Simulation summary

Formula  System  Theory  Remark  Result
bare TiN(100)  reaction [C6H5N]H* + Y(MeCp)3 → [C6H5N]Y(MeCp)2* + MeCpH (Y(MeCp)3 = tris(methylcyclopentadienyl)yttrium) at a full inhibitor layer of aniline (bound by aniline → C6H6N* + ½ H2; 4.5 per nm²), 1.78 nm² cell, gas at 10 Pa  transition-state theory on rev-vdW-DF2//r2SCAN+rVV10  not checked against measurements; from a constrained structure, not a true saddle; the final products' energy is unknown; with estimated vibrations  log10 of the net rate per site in s⁻¹ at 150 °C, ignoring competing reactions -61.8; log10 of the net rate per site in s⁻¹ at 250 °C, ignoring competing reactions -50.2; log10 of the net rate per site in s⁻¹ at 350 °C, ignoring competing reactions -42.3
methylated amorphous SiO2 (a model of SiOCH), with 2.8 Si-CH3 and 1.4 OH per nm²  Co(CO)3(NO) adsorbed on a full inhibitor layer of (dimethylamino)trimethylsilane (bound by SiMe3(NMe2) + H* → SiC3H9* + C2H7N; 0.7 per nm²), 1.45 nm² cell  transition-state theory on r2SCAN+rVV10  not checked against measurements; one patch of a glass that a learned potential made; the slab may have a lower form; with estimated vibrations  Arrhenius desorption activation energy of the intact molecule at 250 °C 0.44 eV; log10 of the frequency factor for molecular desorption in s⁻¹ at 250 °C 16.8; log10(k_des/s⁻¹) for molecular desorption at 150 °C 11.5; log10(k_des/s⁻¹) for molecular desorption at 250 °C 12.5
amorphous HfO2 with 6.7 OH per nm²  reaction HfCl4 → HfCl3* + Cl* at a full inhibitor layer of butyl(dimethylamino)dimethylsilane (bound by SiMe2(nBu)(NMe2) + H* → SiC6H15* + C2H7N; 2.5 per nm²), less one molecule per cell,, 1.19 nm² cell, gas at 10 Pa  transition-state theory on ωB97M-V//r2SCAN+rVV10  not checked against measurements; an unconfirmed saddle; one patch of a glass that a learned potential made; the product can fall back, so it assumes a further step that takes 1 s; with estimated vibrations  log10 of the net rate per site in s⁻¹ at 150 °C, ignoring competing reactions -6.2; log10 of the net rate per site in s⁻¹ at 250 °C, ignoring competing reactions -4.1; log10 of the net rate per site in s⁻¹ at 350 °C, ignoring competing reactions -3.4
bare (110) face of tungsten  reaction WOCl4 → WOCl3* + Cl* at a full inhibitor layer of aniline (bound by aniline → C6H6N* + ½ H2; 2.7 per nm²), slab cell with a surface area of 1.48 nm²  optB88-vdW//r2SCAN+rVV10  not checked against measurements; from a constrained structure, not a true saddle; the adsorbed precursor is ionized, so this holds only at about one per cell  activation barrier from the adsorbed state 0.50 eV